According to optB88-vdW//r²SCAN+rVV10, a full inhibitor layer of butyl(dimethylamino)dimethylsilane (bound by SiMe2(nBu)(NMe2) → SiC8H20N* + ½ H2) on clean Mo(110) surface (1.54 nm² surface unit cell, packing density 2.0 molecules/nm²) (remark: r2SCAN+rVV10 missed its lab check on layers' densities and losses) has a mean reaction energy per molecule of -1.43 eV and a reaction energy of putting back the most weakly held molecule of -0.95 eV.
According to r²SCAN ΔSCF on r²SCAN+rVV10 geometries, a surface Ru atom (bonded to 9 Ru, and to Cl of the adsorbate; level with the adsorbate-free surface's top heavy atom; one of 3 alike) beside reacted BCl3 (split into BCl2 (on Ru) and Cl (on Ru)) on bare Ru(0001) (coverage 0.99 per nm²) (remark: its lab check passed, but had no case like this; other products may be lower) has a core-level Ru 3d5/2 binding energy (from the Fermi level, calibrated to one measured line) of 279.74 eV, a core-level Ru 3d5/2 binding-energy shift (relative to the substrate's own line) of -0.25 eV, an initial-state part of the Ru 3d5/2 shift (relative to the substrate's own line) of -0.20 eV and a final-state (screening) part of the Ru 3d5/2 shift (relative to the substrate's own line) of -0.05 eV.
According to HSE06//r²SCAN+rVV10, a rearranged form of α-cristobalite SiO2(101) with NH2, after replacing 3.7 NH2 per nm² by Cl (in-plane supercell area: 1.63 nm2) (remark: the surface is metastable, as it has a lower form) has a highest occupied level of the slab's upper half (relative to vacuum) of -7.70 eV and a lowest unoccupied level of the slab's upper half (relative to vacuum) of -1.26 eV.
At the HISS + one-dimensional multiphonon theory with HSE06 coupling level, a vacancy of Si in zinc-blende SiGe (F-43m) (an ordered alloy, net spin 3 μB at charge -1 and 2 μB at charge -2) (remark: the spin is unsure; the carrier changes its orbital on the way; from an extrapolated curve; such values missed their lab check badly, and real capture can be far faster) shows a direct multiphonon capture cross-section at 300 K (electron capture at charge -1) of 1.6e-16 cm².
According to HSE06 ΔSCF on r²SCAN geometries, an O atom (neighbours Ga at 2.01 Å (which has 5 O), In at 2.11 Å (5 O), In at 2.17 Å (6 O); 2.05 Å from the defect) at an O vacancy (charge +2; the missing O was bonded to 3 In and 1 Ga; nearest metals In at 2.0 Å, In at 2.2 Å, Ga at 2.8 Å, In at 2.8 Å and In at 3.5 Å) in InGaZnO4 (amorphous, quench rate = 270 K/ps) (remark: not checked against measurements; a learned potential made the glass; the structure isn't a minimum in HSE06; includes a lasting rearrangement of the glass; without the cell's charged background, about 0.2 eV higher per unit of positive charge) has a core-level O 1s binding-energy shift (relative to its element's mean in the defect-free film) of -0.14 eV.
At the RPBE//r²SCAN+rVV10 level, the ligand transfer F* + Si(CH3)4 → CH3* + SiF(CH3)3, which hands CH3 to a top Hf atom (originally bonded to 5 F and 1 O) on amorphous HfO2 (6.7 F nm⁻²) (in-plane supercell area: 1.19 nm2) (remark: r2SCAN+rVV10 missed its lab check on barriers; one patch of a glass that a learned potential made; the surface is metastable, as it has a lower form) shows an activation barrier (from the adsorbed state) of 2.07 eV, a transition-state energy (relative to the separated reactants) of 2.35 eV, a reverse barrier (from the adsorbed products) of 1.04 eV and an overall barrier (largest rise from any state to a later one, desorption included) of 2.35 eV.
According to r²SCAN+rVV10, the reaction NH3(g) → NH2* + H* (dissociative adsorption) at the two atoms of one dimer (bare Si and bare Si) on otherwise hydrogen-terminated Si(001) 2x1 surface (2.36 nm² simulation cell) has a zero-point correction to the activation barrier (from the adsorbed state) of -0.21 eV, a zero-point correction to the transition-state energy (relative to the separated reactants) of -0.06 eV, a zero-point correction to the adsorption energy before reaction of 0.15 eV and a zero-point correction to the reaction energy (from the separated reactants to the product) of -0.01 eV.
According to r²SCAN on r²SCAN+rVV10 geometries, a slab model of the monoclinic ZrO2 (111) surface (P21/c, free-standing, 5 cation layers) (HCl uptake: 1 per 49 Å² per face) (remark: not checked against measurements) has a surface energy (mean of both faces, relative to the crystal and free HCl at 0 K) of 0.74 J/m2, an energy relative to the bulk monoclinic (P21/c) phase and free HCl at 0 K of 228.3 meV per cation and an energy change from the bare film (per HCl taken up, negative if favorable) of -1.851 eV.